Simulation summary

LaPd2Sb2 (space group P4/nmm, tetragonal) by r2SCAN → states at the Fermi level 0.35 per eV per atom
LaZn3N3 (space group P63/mmc, hexagonal) by r2SCAN → field gradient Vzz (La) -8.42 ×10²¹ V/m², field gradient's asymmetry (La) 0.00, quadrupole coupling size (La) 41.9 MHz, highest NQR line (La) 8.99 MHz
Pd3Pt2Au2 (space group P-1, triclinic) by r2SCAN → electrons per atom (filled shells, Pd 4d) 9.3, band centre from the Fermi level (filled shells, Pd 4d) -2.37 eV, electrons per atom (filled shells, Pt 5d) 9.0, band centre from the Fermi level (filled shells, Pt 5d) -2.76 eV, electrons per atom (filled shells, Au 5d) 9.7, band centre from the Fermi level (filled shells, Au 5d) -4.14 eV
NbMnGa (space group Imma, orthorhombic) by r2SCAN → bulk modulus 142 GPa